DFT results

Calculations on an Al dopant on a Ge site in titanium cobalt germanide (TiCoGe) (space group Pnma, orthorhombic) (1/8 substitution) with DFT (r2SCAN) yield a substitution energy of 0.7 eV.